DFT results

Compound; Symmetry; System; Functional; Remark; Log10 of the solubility in S atoms per host atom (100 °C); Log10 of the solubility in S atoms per host atom (400 °C); Log10 of the solubility in S atoms per host atom (800 °C)
Ni; Fm-3m; S trapped at a vacancy, ferromagnetic, vacancies in equilibrium, under 1 bar of S2, if no compound forms; RPBE; not checked against measurements; -5.4; -4.3; -3.7